Simulation summary

With LDA, we obtain for CsCl-type InY a calculated band-gap energy of 0.00 eV.

Calculations on a sheet of 1T-HfS₂ (N = 2 layers) with optB88-vdW yield an electron affinity (EA) of 5.42 eV.